First-principles data

| compound | symmetry | theory | energy of formation [eV/atom] |
|---|---|---|---|
| cubic GaIn₃Sb₄ | P4̄3m, cubic | DFT (PBEsol) | -0.07 |